| crystal | functional | remark | work per unit area to separate the interface into two free surfaces [J/m^2] |
|---|---|---|---|
| Ni<sub>3</sub>Se<sub>2</sub>(10-11)/ZrSiO<sub>4</sub>(110) junction | r2SCAN+rVV10 | this method failed a lab check: work of separation | 0.33 |
| I4/mmm ZrH2(101) on I41/amd HfSiO4(100) | r2SCAN+rVV10 | this method failed a lab check: work of separation | 1.29 |